(110)-oriented MnFe2PdNi2 surface in P4mm, tetragonal, film 5.5 angstroms in thickness by DFT-PBEsol → density of states within about 0.2 eV of the Fermi energy 0.839 states/eV per atom, spin polarisation of the electronic states near the Fermi level -51.64 %, highest spin moment of any atom 3.990 μ_B
(11-20)-oriented Mg2RuSn surface in P63/mmc, hexagonal, film 9.1 angstroms in thickness by MS-B86bl → density of states within about 0.2 eV of the Fermi energy 0.506 states/eV per atom
Pd2Te2SeS in P3m1, sheet, 1 layer by r2SCAN+D3(BJ) → density of states within about 0.2 eV of the Fermi energy 0.355 states/eV per atom
Pd8AgZn2, (010) film, about 10 Å thick (on the ordered crystal's own axes), with Au for the outermost Pd by DFT-PBEsol (remark: doubtful) → density of states within about 0.2 eV of the Fermi energy 0.714 states/eV per atom
PtSnNb2S8 in Pm, monoclinic, atomically thin sheet, 1-layer-thick film by optB88-vdW → density of states within about 0.2 eV of the Fermi energy 0.343 states/eV per atom
CsCl-type LaTl in Pm-3m, (110) surface, 13.9 Å film by DFT-r2SCAN → density of states within about 0.2 eV of the Fermi energy 0.873 states/eV per atom
Sc2N, (001) slab, ≈7-Å-thick layer by DFT (LDA) → density of states within about 0.2 eV of the Fermi energy 1.120 states/eV per atom
CaMnSb2 in P4/nmm, tetragonal by PBEsol+SOC (remark: not the ground state) → density of states within about 0.2 eV of the Fermi energy 0.648 states/eV per atom, highest spin moment of any atom 3.070 μ_B, largest absolute orbital contribution to an atom's magnetic moment 0.034 μ_B
(11-20)-oriented Y3Se2 surface in R-3c, rhombohedral, film 13.7 angstroms in thickness by HSEsol → density of states within about 0.2 eV of the Fermi energy 0.573 states/eV per atom
(110)-oriented Mg5Hf3 surface in P4/mmm, tetragonal, film 4.4 angstroms in thickness by MS0 → density of states within about 0.2 eV of the Fermi energy 0.776 states/eV per atom
(100)-oriented SrCuIn3 surface in I4mm, tetragonal, film 6.7 angstroms in thickness by DFT-HSE06 → density of states within about 0.2 eV of the Fermi energy 0.466 states/eV per atom
Cu7Zn2, (10-10) slab, roughly 12 Å in thickness, outermost Cu sites occupied by Ag by OFR2 → density of states within about 0.2 eV of the Fermi energy 0.355 states/eV per atom